Calculated properties

Crystal & System & Functional & Remark & Monolayer formation energy per molecule from the uncoated substrate and the vapor (negative values favorable) [eV] \\
\hline
clean Al(111) single-crystal surface & ordered monolayer of the alcohol C4H10O (R-OH → RO* + ½ H2, R = butyl), packing density 3.63 molecules/nm², 1 per supercell & r2SCAN+rVV10 on rev-vdW-DF2 geometries & not checked against measurements; a thicker slab binds a little more weakly & -1.38 \\